Simulation summary

Calculations on WC in P-6m2 (isostructural with WC, stretched biaxially to equal strains in the (11-20) plane, thickness free to change) with r2SCAN yield a length of the most stretched W–C bond at 0% biaxial strain of 2.199 Å, a length of the most stretched W–C bond at 0.8% biaxial strain of 2.214 Å, a length of the most stretched W–C bond at 2% biaxial strain of 2.238 Å, a length of the most stretched W–C bond at 4% biaxial strain of 2.283 Å, a length of the most stretched W–C bond at 6% biaxial strain of 2.331 Å and a length of the most stretched W–C bond at 8% biaxial strain of 2.386 Å.